According to DFT (r2SCAN), Sr2Al6O11 [Pnnm] (remark: no self-trapped carrier was found) has an energy gain on self-trapping of an excess electron of 0.00 eV.
At the DFT (r2SCAN) level, beta-tellurium trioxide (remark: no self-trapped carrier was found) shows an energy gain on self-trapping of an excess electron of 0.00 eV.
At the DFT (r2SCAN) level, In2Ge2O7 [Fd-3m] (remark: no self-trapped carrier was found) shows an energy gain on self-trapping of an excess electron of 0.00 eV.
According to DFT (r2SCAN), K₃YF₆ (potassium hexafluoroyttrate) [P2₁/c, No. 14] has an energy gain on self-trapping of an excess electron of 0.57 eV and a self-trapped electron level depth of 2.65 eV.
At the DFT (r2SCAN) level, Tl2PbO4 [Pnma] shows an energy gain on self-trapping of an excess electron of 0.05 eV and a self-trapped electron level depth of 0.85 eV.
According to DFT (r2SCAN), Bi₂WO₆ (bismuth tungstate) [Aea2, No. 41] (remark: no self-trapped carrier was found) has an energy gain on self-trapping of an excess electron of 0.00 eV.
At the DFT (r2SCAN) level, SnGeO4 [I41md] (remark: no self-trapped carrier was found) shows an energy gain on self-trapping of an excess electron of 0.00 eV and an electron self-trapping energy at a metal or metalloid site of 0.00 eV.
At the DFT (r2SCAN) level, O3-ScNaO₂ shows an energy gain on self-trapping of an excess electron of 0.25 eV and a self-trapped electron level depth of 1.11 eV.
According to DFT (r2SCAN), SrNaBr₃ [Cmcm, No. 63] (remark: no self-trapped carrier was found) has an energy gain on self-trapping of an excess electron of 0.00 eV and an electron self-trapping energy at a metal or metalloid site of 0.00 eV.
At the DFT (r2SCAN) level, cubic strontium stannate [Pm-3m, No. 221] (remark: no self-trapped carrier was found) shows an energy gain on self-trapping of an excess electron of 0.00 eV.
At the DFT (r2SCAN) level, SrZrSe₃ (strontium zirconium selenide) [Pnma, No. 62] (remark: no self-trapped carrier was found) shows an energy gain on self-trapping of an excess electron of 0.00 eV and an electron self-trapping energy at a metal or metalloid site of 0.00 eV.
At the DFT (r2SCAN) level, SrBaO₂ [R-3m, No. 166] (remark: no self-trapped carrier was found) shows an energy gain on self-trapping of an excess electron of 0.00 eV and an electron self-trapping energy at a metal or metalloid site of 0.00 eV.